First-principles data

According to r²SCAN, interstitial Br diffusion in Ni₂Si [Pnma, orthorhombic] (host Si pushed off its site and replaced by Br in the relaxed initial state) (remark: not checked against measurements; the whole cell distorts with the interstitial, so it may depend much on the cell's size; the small cell strains the interstitial, raising its energy; the small cell strains the saddle, raising its energy; the whole cell distorts at a saddle, so it may depend much on the cell's size; an unconverged hop may be higher; a lower path may have been missed) has a classical migration barrier in the [010] direction (no zero-point correction) of 0.87 eV and an energy barrier to diffusion along [010] with zero-point correction of 0.87 eV.